compound & space group & theory & result \\
\hline
ZnInGaO4 & R3m, No. 160 & r2SCAN, of the electrons alone & birefringence 0.011; refractive index 2.015 \\
LiPd & R-3m, No. 166 & phonons alone in r2SCAN, at 300 K & mean free path of electrons at 300 K in r2SCAN 40.5 nm \\